Simulation summary

- isolated Cu adatom on W(110) with 25% Cr in the top layer: GGA-PBEsol (remark: the added element's arrangement is assumed) adatom–W bond length (shortest) at the lowest-barrier diffusion transition state 2.46 Å, hTS of the easiest hop (zero at the clean surface's outermost atom) 2.04 Å, QTAIM (Bader) charge at the saddle point of the lowest-barrier hop -0.19 e, adatom local spin magnetic moment, magnitude, by Hirshfeld analysis at the saddle of the minimum-barrier hop 0.00 μB